DFT results

* BaBiO3 (#146): DFT-r2SCAN modulus of rigidity (G) 22 GPa, modulus of elasticity in tension 61 GPa
* Ni7Pt24Pb (Pm-3m): DFT-r2SCAN (remark: the magnetic order is undecided) magnetic moment per atom 0.16 Bohr magnetons per atom
* NiAg4O (#160): DFT-r2SCAN B_0 103 GPa
* Cs3Li2SiAs3 (C2/m): DFT-HSE06 theoretical E_gap 1.87 eV
* Sc6Hf7Ti3AsTe31 (#156): DFT-r2SCAN B_0 24 GPa
* Ba5Ta2O9I2 (P63/mmc): DFT-r2SCAN magnetic moment per atom 0.00 Bohr magnetons per atom
* NaPaO3 (#129): DFT-HSE06 theoretical minimum direct band gap 3.84 eV
* Zr8Sn15TcO47F (#1): DFT-r2SCAN atomic volume 12.2 Å³/atom
* KNbTe2 (#187): r²SCAN+rVV10 mass density 5.77 g cm⁻³, E_hull (compound itself excluded from the hull) 32 meV per atom, cohesive energy per atom 3.97 eV/atom
* Al2Si2O7 (P-1): DFT-HSE06 theoretical E_gap 7.02 eV
* VMoO2 (#7): r²SCAN+U mass density 5.89 g cm⁻³, E_hull (compound itself excluded from the hull) 243 meV per atom
* LiTl2In3F12 (#166): DFT-r2SCAN atomic volume 17.8 Å³/atom